| formula | case | theory | remark | result |
|---|---|---|---|---|
| AlN(10-10) with all outermost Al and N atoms singly capped by F and H respectively | etch step *NH + HCl(g) → Cl (on 1 Al) + *NH-H (HCl splitting its H-Cl bond), 0.93 nm² cell | r²SCAN+rVV10 | - | N-H distance at the transition state (a bond that the reaction forms) 1.15 Å; scissile Cl–H bond length in the transition structure 1.66 Å |
| hydroxylated α-cristobalite SiO2(101) with 4.9 single silanols per nm² | reaction O-Zr(NMe2)3* + NH2 → O-Zr(NMe2)2(NMeCH2)* + NH3 (hydrogen abstraction by a radical; following O-H* + Zr(NMe2)4 → O-Zr(NMe2)3* + HNMe2; the grafted Zr is bonded to one O and one OH of the surface), 1.63 nm² cell | r²SCAN+rVV10 | the starting surface has a lower form | transition-state interatomic distance of the N–H bond made in the reaction 1.63 Å; TS bond length of the C–H bond that is cleaved 1.16 Å; lower bound on the imaginary mode frequency at the first-order saddle point 125 1/cm |